Calculated properties

| Crystal | Symmetry | Functional | Result |
|---|---|---|---|
| barium diselenite (BaSe$_{2}$O$_{5}$) | No. 14 | HSE06 | ε$_{inf}$ 3.20; refr. index 1.79; birefringence δ 0.038; sub-bandgap reflectance 0.080; optical polarizability 13.3 Å³ per formula unit |
| La$_{4}$As$_{2}$O$_{4}$S$_{5}$ | No. 1 | HSE06 | ε$_{inf}$ 5.41; refr. index 2.33; birefringence δ 0.147; sub-bandgap reflectance 0.159; optical polarizability 44.9 Å³ per formula unit |
| CuYSrSe$_{3}$ | No. 63 | r²SCAN | ε$_{inf}$ 6.69; lattice contribution to the static dielectric constant 8.50; refr. index 2.59; birefringence δ 0.175; sub-bandgap reflectance 0.196; optical polarizability 23.0 Å³ per formula unit |
| AlCu$_{2}$BSe$_{4}$ | No. 82 | HSE06 | ε$_{inf}$ 7.02; refr. index 2.65; birefringence δ 0.008; sub-bandgap reflectance 0.204; optical polarizability 24.5 Å³ per formula unit |